Computed values

Q: What does DFT-r2SCAN give for VNbMo6 (space group No. 123)?
A: The density is 9.588 g/cm³, the mean distance to the nearest neighbour is 2.717 Å, the lattice constant a is 4.448 Å, the lattice constant c is 6.299 Å and the mean distance from the V site to its 8 nearest neighbours is 2.708 Å.

Task: estimate the DFT-PBEsol result for KNa2Sb (space group No. 225) ((001) biaxial strain, ε = +0.8%).
Answer: density 2.998 g/cm³, mean distance to the nearest neighbour 3.339 Å, shortest distance from Na to its first shell of neighbours 3.339 Å, longest distance from Na to its first shell of neighbours 3.339 Å and strain normal to the (001) plane -0.669 %

Q: What does DFT-r2SCAN give for W2RuCu (space group No. 65)?
A: The density is 15.52 g/cm³, the mean distance to the nearest neighbour is 2.688 Å, the lattice constant a is 5.376 Å, the lattice constant b is 7.732 Å, the lattice constant c is 2.741 Å and the mean distance from the Cu site to its 12 nearest neighbours is 2.721 Å.

In the lab, unstrained WN (phase not stated) shows a density of 15940 kg/m³.
Q: What does DFT-r2SCAN give for WN (space group Pm-3m) (+1% biaxial strain in the (001) plane)?
A: The density is 14.06 g/cm³, the mean distance to the nearest neighbour is 2.053 Å, the shortest distance from W to its first shell of neighbours is 2.043 Å, the longest distance from W to its first shell of neighbours is 2.071 Å and the strain normal to the (001) plane is -0.332 %.

Q: What does DFT-PBEsol give for ReAlSn (space group No. 107)?
A: The density is 11.33 g/cm³, the mean distance to the nearest neighbour is 2.709 Å, the lattice constant a is 3.362 Å, the lattice constant c is 8.613 Å and the mean distance from the Sn site to its 10 nearest neighbours is 2.815 Å.

Q: What does DFT-r2SCAN give for Y2AgCu (space group No. 123)?
A: The density is 6.471 g/cm³, the mean distance to the nearest neighbour is 3.076 Å, the lattice constant a is 5.019 Å, the lattice constant c is 3.558 Å and the mean distance from the Ag site to its 8 nearest neighbours is 3.076 Å.

Q: What does DFT-r2SCAN give for Yb2AgPtSb2 (space group No. 115)?
A: The density is 10.05 g/cm³, the mean distance to the nearest neighbour is 2.862 Å, the mean distance from Pt to its 8 nearest neighbours is 2.852 Å and the mean distance from Ag to its 8 nearest neighbours is 2.913 Å.

Q: What does DFT-r2SCAN give for GeZr2O6 (space group No. 8)?
A: The density is 5.183 g/cm³, the mean distance to the nearest neighbour is 1.981 Å, the lattice constant a is 14.64 Å, the lattice constant b is 3.153 Å, the lattice constant c is 4.873 Å and the β of the conventional cell is 90.48 °.

Task: estimate the DFT-PBEsol result for Lu3As2Bi (space group No. 164).
Answer: density 10.16 g/cm³, mean distance to the nearest neighbour 2.842 Å, lattice constant a 4.038 Å, lattice constant c 10.23 Å and mean distance from the Lu site to its 6 nearest neighbours 2.892 Å

Task: estimate the DFT-r2SCAN result for LiAgSc2S4 (space group No. 82).
Answer: density 2.941 g/cm³, mean distance to the nearest neighbour 2.464 Å, lattice constant a 5.726 Å, lattice constant c 11.47 Å and mean distance from the Sc site to its 4 nearest neighbours 2.447 Å

Task: estimate the DFT-r2SCAN result for Al6PSb5 (space group No. 156).
Answer: density 3.979 g/cm³, mean distance to the nearest neighbour 2.593 Å, lattice constant a 4.273 Å and mean distance from the Al site to its 4 nearest neighbours 2.628 Å

Task: estimate the DFT-r2SCAN result for W3Mo5 (space group No. 123).
Answer: density 13.61 g/cm³, mean distance to the nearest neighbour 2.733 Å, lattice constant a 3.157 Å, lattice constant c 12.63 Å and mean distance from the Mo site to its first shell of neighbours 2.892 Å